DFT results

monoclinic HfO2 [P21/c], La on Hf's site next to interstitial Cu, charge +2, atom: O with 1 Cu at 1.80 Å, 2 Hf at 2.18 to 2.25 Å and 1 La at 2.46 Å, 1.8 Å from the defect by r2SCAN ΔSCF (remark: such values missed their lab check) → initial-state O 1s binding-energy shift with respect to the corresponding site in the pristine crystal 1.62 eV